Computed values

clean MgO(100) slab, Al atom (bonded to O and 2 C, and to O of the surface) of intact adsorbed AlMe2(OiPr), θ = 0.71 nm⁻²
functional: r2SCAN on r2SCAN+rVV10 geometries
initial-state Bader charge of Al (no core hole): 2.37 e
Bader charge on Al in the core-hole state, including the charge of the hole: 2.58 e
change in adsorbate Bader electron population from the ground state to the core-hole state (overestimates electron transfer): 0.20

the reaction H2O* → OH* + H* on Rh(211) precovered with 2.8 CH2CHCH2 per nm², 1.07 nm² cell
functional: optB88-vdW//rev-vdW-DF2
remark: not checked against measurements
ΔE of reaction with adsorbates at infinite separation: -0.22 eV

(111) face of bare nickel, ordered monolayer of the phosphonic acid C11H25O4P (R-PO(OH)2 → RPO3H* + ½ H2, R = 11-hydroxyundecyl), 4.81 molecules/nm², 1 per cell
functional: BEEF-vdW on rev-vdW-DF2 geometries
remark: not checked against measurements; uncertain by about 0.2 μB
change in the ferromagnetic slab's spin magnetic moment on monolayer formation: 0.2 μB per molecule

cubic Sc2O3 (Ia-3), Sr on Sc's site, on the 8a site with 6 O neighbours at a mean 2.12 Å, with the pure elements as reservoirs
functional: rev-vdW-DF2 with HSE06 band edges
remark: a lower state may be missing; not checked against measurements
formation energy for EF in the middle of the band gap: 3.27 eV
energetically most favorable charge state, Fermi level halfway between VBM and CBM: -1 e

cyclo[CH(SiI3)CHCHCHCH] adsorbed on Co/Si-terminated CoSi2(110)
functional: RPBE//rev-vdW-DF2
remark: the same calculation in rev-vdW-DF2 missed its lab check
binding energy to the surface (negative if bound): 0.07 eV
formation energy relative to HI(g), SiH₄(g), CH₄(g) and H₂(g): 4.94 eV

monoclinic HfO₂ (P2₁/c), complex formed by hafnium-site lutetium and oxygen-site sulfur, ground-state configuration in each charge state
functional: r2SCAN meta-GGA
remark: not checked against measurements
relaxation volume for q = -1, EF at the VBM: 7.9 Å^3
relaxation volume for q = -1, EF at the CBM: 7.0 Å^3
formation energy shift per percent of tensile biaxial (001) strain, q = -1, at EF = EV: -389 meV/%
dE_f/dε (uniaxial stress ∥ [100], tensile ε > 0, q = -1, EF = E_VBM): -70 meV/%

InN, indium-site titanium, [defect] = 1×10²⁰ cm⁻³, q = +1, ignoring scattering from mobile carriers
functional: PBEsol (partly with r2SCAN force constants) + T-matrix and Boltzmann transport
remark: the same calculation in r2SCAN missed its lab check on dopants that give free carriers; from a small supercell, whose images affect the defect strongly; the host's gap nearly or wholly closes in this functional
mode-averaged phonon scattering rate at 0.5 THz due solely to defect-induced mass disorder: 0.0072 ns⁻¹
mode-averaged phonon scattering rate at 1 THz due solely to defect-induced mass disorder: 0.11 ns⁻¹
mode-averaged phonon scattering rate at 1.5 THz due solely to defect-induced mass disorder: 0.54 ns⁻¹
mode-averaged phonon scattering rate at 2 THz due solely to defect-induced mass disorder: 1.7 ns⁻¹
mode-averaged phonon scattering rate at 3 THz due solely to defect-induced mass disorder: 16 ns⁻¹
mode-averaged phonon scattering rate at 4 THz due solely to defect-induced mass disorder: 40 ns⁻¹

short-circuited TiN(111)/HfO₂(001)/TiN(111) capacitor with a polar Pca2_1 film and Ti-terminated electrodes, 8 cation planes thick, rock-salt TiN strained to fit the film, abrupt single-domain model, polarization counted from cubic fluorite, with 1/2 O removed and 1/2 N added for each outermost cation at its top interface, polarized away from the top interface
functional: LDA on r2SCAN+rVV10 geometries
remark: not checked against measurements
Ez in the film (+z along the out-of-plane polarization): -1.4 MV/cm